First-principles data

spinel magnesium cobaltite, temperature: 300 by Boltzmann equation in PBEsol => directionally averaged lattice thermal conductivity κ<sub>l</sub> at 300 K from the phonon BTE with PBEsol force constants 50.95 W/mK, lattice thermal conductivity along the least conductive direction at 300 K (BTE, PBEsol) 50.95 W/mK, lattice thermal conductivity anisotropy κ<sub>max</sub>/κ<sub>min</sub> at 300 K (PBEsol, BTE) 1.00, average phonon linewidth-to-frequency ratio at 300 K from the Boltzmann transport equation with PBEsol 0.48 %, ratio of off-diagonal to total phonon thermal conductivity at 300 K in a PBEsol BTE calculation 2.07 %
cubic aluminum nitride (space group F-43m), temperature: 300, grain: 20 by Boltzmann equation in PBEsol => directionally averaged lattice thermal conductivity κ<sub>l</sub> at 300 K from the phonon BTE with PBEsol force constants 288.81 W/mK, lattice thermal conductivity along the least conductive direction at 300 K (BTE, PBEsol) 288.81 W/mK, lattice thermal conductivity anisotropy κ<sub>max</sub>/κ<sub>min</sub> at 300 K (PBEsol, BTE) 1.00, average phonon linewidth-to-frequency ratio at 300 K from the Boltzmann transport equation with PBEsol 0.19 %, ratio of off-diagonal to total phonon thermal conductivity at 300 K in a PBEsol BTE calculation 0.52 %, PBEsol mean LTC in 20 nm grains at 300 K from Boltzmann transport theory 38.14 W/mK; vs lab value: AlN (P63mc): thermal conductivity 170 W/(m K) (packaging material)
zinc-blende CdSe (space group F-43m), temperature: 300 by Boltzmann equation in PBEsol => directionally averaged lattice thermal conductivity κ<sub>l</sub> at 300 K from the phonon BTE with PBEsol force constants 8.59 W/mK, lattice thermal conductivity along the least conductive direction at 300 K (BTE, PBEsol) 8.59 W/mK, lattice thermal conductivity anisotropy κ<sub>max</sub>/κ<sub>min</sub> at 300 K (PBEsol, BTE) 1.00, average phonon linewidth-to-frequency ratio at 300 K from the Boltzmann transport equation with PBEsol 2.64 %, ratio of off-diagonal to total phonon thermal conductivity at 300 K in a PBEsol BTE calculation 1.60 %; vs lab value: CdSe (wurtzite, P63mc): thermal conductivity 0.09 W/(cm K) (300 K)
zinc-blende ZnS, temperature: 300 by Boltzmann equation in PBEsol => directionally averaged lattice thermal conductivity κ<sub>l</sub> at 300 K from the phonon BTE with PBEsol force constants 40.98 W/mK, lattice thermal conductivity along the least conductive direction at 300 K (BTE, PBEsol) 40.98 W/mK, lattice thermal conductivity anisotropy κ<sub>max</sub>/κ<sub>min</sub> at 300 K (PBEsol, BTE) 1.00, average phonon linewidth-to-frequency ratio at 300 K from the Boltzmann transport equation with PBEsol 1.53 %, ratio of off-diagonal to total phonon thermal conductivity at 300 K in a PBEsol BTE calculation 1.16 %; vs lab value: thermal conductivity 0.27 W/(cm K) (cubic, 300 K)